| crystal | case | functional | remark | NQCC C_Q for ²H [MHz] | EFG asymmetry parameter η |
|---|---|---|---|---|---|
| amorphous InGaZnO4 | H atom (neighbours In at 1.84 Å (which has 4 O), In at 2.00 Å (4 O); nearest O at 2.65 and 2.74 Å) at an O vacancy holding one H (charge +1; as H on metal; the missing O was bonded to 2 In and 1 Zn; nearest metals In at 2.0 Å, In at 2.2 Å, Zn at 2.6 Å, Ga at 3.4 Å and Ga at 3.6 Å) | LAK on r²SCAN geometries | such values missed their lab check, which had only other elements; a learned potential made the glass; includes a lasting rearrangement of the glass | 0.046 | 0.66 |